Calculated properties

| crystal | symmetry | system | method | remark | result |
|---|---|---|---|---|---|
| arsenic triselenide | #12 | Cr-on-As substitution, on the 4i site with 6 Se neighbours at a mean 2.68 Å | DFT-HSE06 | - | distance from the Cr atom to its nearest neighbour, Se (charge 0) 2.52 Å; displacement of the Cr atom from the lattice site (charge 0) 0.16 Å |
| wurtzite cadmium selenide | - | Cr at an interstitial site | DFT-HSE06 | - | distance from the Cr atom to its nearest neighbour, Se (charge +2) 2.71 Å; distance from the Cr atom to its nearest neighbour, Se (charge +1) 2.83 Å |
| 2H-tungsten diselenide | #194 | Cr at an interstitial site | DFT-HSE06 | - | distance from the Cr atom to its nearest neighbour, Se (charge +2) 2.54 Å; distance from the Cr atom to its nearest neighbour, Se (charge +1) 2.59 Å |
| Cr_Mo-V_Se defect pair in a free-standing 2H-MoSe2 monolayer | - | - | DFT-HSE06 | such sites, shapes and spins missed their lab check | distance from the Cr atom to its nearest neighbour, Se (charge -2) 2.43 Å; Bader charge of the Cr atom (charge -2) 1.06 e |